DFT results

compound; case; method; remark; stable charge state q at E_F = E_V (4H-SiC) [e]; stable defect charge in the n-type limit (E_F = E_CBM) of 4H-SiC [e]
O vacancy in the near-interface region of SiO2 on polar-face 4H-SiC; 3.1 Å into the amorphous SiO2 from interface 1, the Si face, (0001), of 4H-SiC against SiO2, at a site bonded to 2 Si; DFT-r2SCAN; "one site in one model; shallow levels aren't counted"; 2; 0.00